| Compound | Symmetry | System | Method | Cell volume per atom [Å³/atom] |
|---|---|---|---|---|
| Ba2LaTaO6 | R-3, #148 | - | DFT-PBE | 16.5 |
| YScGaN3 | Cm | +4.5% biaxial strain in the (001) plane | DFT-PBEsol | 12.5 |
| GeSi4 | Cm, #8 | -1% (100) biaxial strain | Tersoff (force field) | 20.2 |
| MgSnO3 | R3c | at 5 GPa | rigid-ion Morse (force field) | 10.9 |